Simulation summary

Crystal	Space group	Method	Remark	Mixing enthalpy with respect to Pm GaAlP2 and Pm GaInP2 [meV/atom]
In3AlGa4P8	Pm	GGA-PBE	doubtful: it includes the strain energy of another functional's geometry	2.551